Computed values

SrBi2S6 (space group P-31m), -1% uniaxial strain along [1-100]
functional: SevenNet-l3i5 (machine-learned potential)
remark: without LO-TO splitting
highest-frequency Γ mode without LO–TO splitting: 266 1/cm

Al5As2Bi3 (space group R3m)
functional: LAK
remark: doubtful: it includes the strain energy of another functional's geometry
ΔH<sub>f</sub>: -0.09 eV/atom

LuScZnIn (space group #139), biaxially strained by +1.5% in the (110) plane
functional: DFT (r2SCAN)
remark: without LO-TO splitting
highest-frequency Γ mode without LO–TO splitting: 207 1/cm

Mg<sub>3</sub>ZnO<sub>2</sub>S<sub>2</sub> (space group #5)
functional: DFT (PBEsol)
m<sub>e</sub>*: 0.24 m₀

B<sub>4</sub>P<sub>2</sub>AsSb (space group #115)
functional: GFN1-xTB (tight binding)
remark: without LO-TO splitting
highest-frequency Γ mode without LO–TO splitting: 750 1/cm

ordered Sn<sub>0.4</sub>Si<sub>0.6</sub> (space group #8)
functional: AM05
electronic DOS in a window of about ±0.4 eV centered on the Fermi energy: 0.098 states/eV per atom

CaZn<sub>2</sub>Al<sub>2</sub> (space group #129)
functional: DFT (LDA)
remark: doubtful
electronic DOS in a window of about ±0.2 eV centered on the Fermi energy: 0.326 states/eV per atom

Tl<sub>2</sub>SBr<sub>6</sub> (space group #225)
functional: DFT (LDA)
ν<sub>H</sub>: 0.315
longitudinal acoustic velocity (polycrystalline average): 2.681 km/s
transverse wave speed c<sub>T</sub> in a polycrystalline solid: 1.394 km/s
Debye temperature from elastic constants: 155.5 K

InAl<sub>4</sub>SbAs<sub>4</sub> (space group #44), biaxially strained by +1.5% in the (001) plane
functional: DFT (r2SCAN)
static dielectric constant ε<sub>0</sub>: 11.6

AgH<sub>2</sub>N (space group #113)
functional: r2SCAN+D3(BJ)
m<sub>e</sub>*: 0.17 m₀

MgCd<sub>2</sub>STe<sub>2</sub> (space group #8)
functional: DFT (r2SCAN)
G<sub>H</sub>: 15.24 GPa
E<sub>VRH</sub>: 41.08 GPa
ν<sub>H</sub>: 0.348
longitudinal acoustic velocity (polycrystalline average): 3.693 km/s
transverse wave speed c<sub>T</sub> in a polycrystalline solid: 1.783 km/s

MnPb2 (space group I4/mcm)
functional: DFT (r2SCAN)
remark: not the ground state
electronic DOS in a window of about ±0.4 eV centered on the Fermi energy: 0.585 states/eV per atom
near-E<sub>F</sub> spin polarization: -33.31 %
highest zone-center phonon frequency of the computed cell: 171.3 1/cm
highest spin moment of any atom: 4.220 Bohr magnetons

BaNiSn<sub>3</sub> (space group #107), keeping the SrNiSn<sub>3</sub> lattice
functional: DFT (PBEsol)
resistivity ρ at 300 K: 17.9 μΩ-cm

VMo<sub>3</sub> (space group #225)
functional: hybrid DFT (HSE06)
theoretical energy gap: 0.00 eV

NbRuSi (space group #129), keeping the NbCoSi lattice
functional: hybrid DFT (HSE06)
theoretical energy gap: 0.00 eV
measured: unstrained NbRuSi (TiFeSi type, oI36, Ima2): band gap = 0 eV (a metal, no gap)

Mn (space group #166), biaxially strained by +1% in the (0001) plane
functional: hybrid DFT (HSE06)
theoretical energy gap: 0.00 eV
measured: unstrained Mn (phase not stated): band gap = 0 eV (a metal, no gap)

TiV<sub>2</sub>Mn<sub>3</sub> (space group #123)
functional: DFT (PBEsol)
transverse wave speed c<sub>T</sub> in a polycrystalline solid: 3.780 km/s
Debye temperature from elastic constants: 551.9 K

CaAgZnAl2 (space group Imm2)
functional: BEEF-vdW
electronic DOS in a window of about ±0.2 eV centered on the Fermi energy: 0.457 states/eV per atom

ScHf<sub>4</sub>Ti (space group #38), biaxially strained by +2.4% in the (100) plane
functional: PET-OMat-S (machine-learned potential)
atomic volume: 22.5 A^3/atom

LaCoAl<sub>5</sub> (space group #123)
functional: DFT (r2SCAN)
elastic modulus C<sub>33</sub>: 195.1 GPa
elastic modulus C<sub>44</sub>: 61.33 GPa
ν<sub>H</sub>: 0.193
longitudinal acoustic velocity (polycrystalline average): 6.480 km/s
transverse wave speed c<sub>T</sub> in a polycrystalline solid: 3.998 km/s
Debye temperature from elastic constants: 496.8 K

magnetite (Fe<sub>3</sub>O<sub>4</sub>) (space group #227), under 5 GPa pressure
functional: hybrid DFT (HSE06)
theoretical energy gap: 0.00 eV

Ta<sub>3</sub>In (space group #65)
functional: PET-OMat-S (machine-learned potential)
atomic volume: 19.2 A^3/atom

AuIn<sub>2</sub>SbTe<sub>2</sub> (space group #119)
functional: rVV10
lowest zone-centre optic mode frequency (negative when imaginary): 13.70 1/cm

NbWMo2Se8 (space group Pmm2)
functional: r2SCAN+D3(BJ)
atomic volume: 20.8 A^3/atom

Rh<sub>5</sub>Sn<sub>3</sub> (space group #65)
functional: optB88-vdW
electronic DOS in a window of about ±0.2 eV centered on the Fermi energy: 0.560 states/eV per atom

BaTiNb2O8 (space group P-3m1)
functional: DFT (r2SCAN)
theoretical energy gap: 3.38 eV

LiZnPO<sub>4</sub> (space group #82), -0.5% strain applied along the [100] axis
functional: MGGAC
theoretical E<sub>g</sub>^dir: 6.198 eV

Cd2Si2PSbAs2 (space group C2), +2% uniaxial strain along [010], other dimensions held
functional: DFT (PBEsol)
energy difference ΔE with respect to the unstrained lattice: 2.903 meV per atom
σ (uniaxial, tension positive): 1.896 GPa

Pd<sub>4</sub>AuSn (space group #12), -1.5% strain applied along the [001] axis
functional: hybrid DFT (HSE06)
theoretical energy gap: 0.00 eV

In<sub>3</sub>GaSe<sub>2</sub>S<sub>2</sub> (space group #160), +1.5% strain applied along the [11-20] axis
functional: DD-RSH-CAM+SOC
theoretical E<sub>g</sub>^dir: 1.639 eV

Ga<sub>3</sub>Al<sub>2</sub>Bi<sub>3</sub>Sb<sub>2</sub> (space group #5), biaxially strained by +1.6% in the (001) plane
functional: DFT (r2SCAN)
lattice constant a: 14.24 Å
b-axis lattice constant: 6.376 Å
lattice parameter c: 9.983 Å
ρ<sub>calc</sub>: 5.979 g/cm3
mean distance to the closest neighbouring atom: 2.708 Å
shortest Ga–neighbor distance in the first coordination shell: 2.682 Å

InGaS2 (space group Pmn21), -2.4% uniaxial strain along [010], other dimensions held
functional: TM
theoretical E<sub>g</sub>^dir: 2.124 eV